DFT results

Compound  Symmetry  Case  Method  Remark  Result
rock-salt indium arsenide  Fm-3m  Va_As^×, 32-atom cell  DFT (PBEsol)  -  density of states within about 0.4 eV of the Fermi level 0.454 states/eV per atom
Ag3 Al10 Au9 Cd2 Sr6  P2  far pair  HSE06 hybrid DFT  -  density of states within about 0.4 eV of the Fermi level 0.393 states/eV per atom
Ag2 Al2 Co1  I4mm  Ga_Al (12-fold site), 1 in 10  DFT-LDA  -  density of states within about 0.4 eV of the Fermi level 0.547 states/eV per atom; spin polarisation near the Fermi level -7.10 %; net spin moment of the cell 1.683 μB; largest spin moment on one atom 0.350 μB
C2 N4 Ta3 W3  P3m1  -  DFT-LDA  -  density of states within about 0.4 eV of the Fermi level 0.177 states/eV per atom
Al1 C1 Ta3  Cmcm  Hf_Ta (15-fold site), 5.56% Hf  r2SCAN meta-GGA  -  density of states within about 0.4 eV of the Fermi level 0.367 states/eV per atom
Au  C2/m  Pt substituting for Au (site 2 of 2), 1 in 27  BEEF-vdW  doubtful  density of states within about 0.4 eV of the Fermi level 0.252 states/eV per atom
A15 Ti3Ir  Pm-3n  -  r2SCAN meta-GGA  -  density of states within about 0.4 eV of the Fermi level 1.232 states/eV per atom
Ga2Al6N7P  P3m1  neutral N vacancy (site 6 of 7), 48-atom cell  DFT (PBEsol)  -  density of states within about 0.4 eV of the Fermi level 0.124 states/eV per atom
Fe1 Nb14 Pt1  P4/mmm  Va_Nb^× (site 3 of 5), 32-atom cell  HSE06 hybrid DFT  -  density of states within about 0.4 eV of the Fermi level 0.625 states/eV per atom
Sn3 Ti5  P63/mcm  Ta_Ti (15-fold site), 1 in 20  r2SCAN meta-GGA  -  density of states within about 0.4 eV of the Fermi level 0.856 states/eV per atom
Ca1 Cu1 Ni1 Si2  I-4m2  Va_Ca^×, 25-atom cell  HISS  -  density of states within about 0.4 eV of the Fermi level 0.363 states/eV per atom
Zr3TiSb2As2  P3m1  neutral Sb-on-Ti antisite, 32-atom cell  r2SCAN meta-GGA  -  density of states within about 0.4 eV of the Fermi level 0.395 states/eV per atom
A15 Mo3Al  Pm-3n  Nb substituting for Al, 25% Nb  MS-PBEl  doubtful: differences from other cells or methods may come from unequal k-meshes, smearings or other settings  density of states within about 0.4 eV of the Fermi level 0.531 states/eV per atom
Cu5 Pt2 Rh1  I4/mmm  -  r2SCAN meta-GGA  -  density of states within about 0.4 eV of the Fermi level 0.784 states/eV per atom
Mo1 Ni3 Ru4  Pmm2  Fe_Ru (next to 4 Mo, 4 Ni and 4 Ru), 1 in 16  r2SCAN meta-GGA  -  density of states within about 0.4 eV of the Fermi level 1.115 states/eV per atom; spin polarisation near the Fermi level 0.12 %; net spin moment of the cell 1.696 μB; largest spin moment on one atom 2.656 μB
Hf1 Sn1 Te4  P3m1  Bi_Te (site 3 of 4), 1 in 16  rVV10  -  density of states within about 0.4 eV of the Fermi level 0.450 states/eV per atom
As1 C2 P1 Ti4  P-6m2  Va_Ti^× (site 2 of 2), 32-atom cell  optPBE-vdW  -  density of states within about 0.4 eV of the Fermi level 0.505 states/eV per atom
Ru1 Zr4  P-1  -  BEEF-vdW  -  density of states within about 0.4 eV of the Fermi level 1.111 states/eV per atom
Ta7Nb  I4/mmm  Zr substituting for Ta (site 1 of 3), 7.14% Zr  r2SCAN meta-GGA  -  density of states within about 0.4 eV of the Fermi level 1.332 states/eV per atom
Mo4 Nb3 Ti1  Pmmm  Hf_Nb (site 1 of 2), 16.7% Hf  HSE06 hybrid DFT  doubtful  density of states within about 0.4 eV of the Fermi level 0.844 states/eV per atom
paramontroseite VO2  Pnma  -  MS-B86bl  -  density of states within about 0.4 eV of the Fermi level 0.382 states/eV per atom; spin polarisation near the Fermi level 99.91 %; largest spin moment on one atom 1.098 μB
γ-pentaniobium trisilicide  -  -  r²SCAN+SOC  -  density of states within about 0.4 eV of the Fermi level 0.651 states/eV per atom
Ba2Au3Zn4Sn  P-4m2  neutral C interstitial, 30-atom cell  r2SCAN meta-GGA  -  density of states within about 0.4 eV of the Fermi level 0.405 states/eV per atom
D019 Ni3In  -  W_Ni, 1 in 18  DFT (PBEsol)  -  density of states within about 0.4 eV of the Fermi level 0.966 states/eV per atom; net spin moment of the cell 0.000 μB; largest spin moment on one atom 0.000 μB